Calculated properties

isolated slab with 6 metal-atom layers built from bulk P42/nmc ZrO<sub>2</sub> in the (101) orientation, 3.6 × 3.6 × 5.2 Å cell setting, adsorbate-free, 1 Zr-site Zn dopant(s) and 1 vacant O site(s) per 45 Å² cell, dopants at mid-thickness
functional: PBEsol on r2SCAN+rVV10 geometries
remark: not checked against measurements; the doped film is only metastable; includes a rearrangement of a face
solution energy (taking up wurtzite ZnO and giving off monoclinic ZrO2): 1.636 eV per Zn
magnitude of the change on doping in the vacuum-level step: 0.26 eV